Simulation summary

Formula, Space group, System, Theory, Remark, E_f [eV]
Ti2Ag, I4/mmm, "neutral Ti vacancy, 27-atom cell, Ag-rich", PET-OMAD-S (machine-learned potential), -, 2.31
Cu3In2AlO6, C2/m, "neutral Al-on-Cu antisite (4-fold site), 36-atom cell, chemical potentials of the pure elements", DFT (PBE), doubtful: it includes the strain energy of another functional's geometry, -0.50